We ran CHGNet 0.3.0 (machine-learned potential) on Cu4Ag2Al9 (C2/m) (-0.75% uniaxial strain along [010]) and found that its mean atomic volume is 15 Å³/atom. We ran WC on rhombohedral Sc2Ru3Co (R-3m, #166) and found that its density of electronic states g(E) within roughly 0.2 eV on either side of the Fermi level is 0.912 states/eV per atom, its spin polarisation in the vicinity of the Fermi level is -23.40 % and its maximum site-projected spin moment is 0.610 μB. When Sc3Hf2N4 (R-3m) (-0.5% uniaxial strain along [0001]) is calculated with DFT (r2SCAN), the ⟨ε⊥⟩ is 0.075 %. When monoclinic C6H6IAs (P21/m, #11) is calculated with SCAN (remark: doubtful: it includes the strain energy of another functional's geometry), the enthalpy of formation is 0.0 eV/atom. We ran rVV10 on C12H6N2O2S2 (P21/c) (at 4 GPa) (remark: doubtful) and found that its directionally averaged hole effective mass (harmonic mean) is 7.127 m₀. When orthorhombic ordered Hf0.25Zr0.25Ti0.5NbGe (Amm2, #38) (at 8 GPa) is calculated with DFT (r2SCAN), the a-axis length is 5.301 angstrom, the unit cell dimension b is 5.311 angstrom, the cell length c is 14.41 angstrom, the calculated density is 8.414 g/cc, the mean nearest-neighbour distance is 2.649 angstrom and the distance from zirconium to the closest atom in its first coordination shell is 2.639 angstrom. We ran r2SCAN+rVV10 on C2H12B2N2 (P21/c) and found that its calculated min. direct gap is 6.725 eV. We ran PET-OMat-S (machine-learned potential) on tetragonal Al5N2P2Bi (I-4m2, #119) (remark: without LO-TO splitting) and found that its highest Γ-point phonon frequency is 567 cm-1.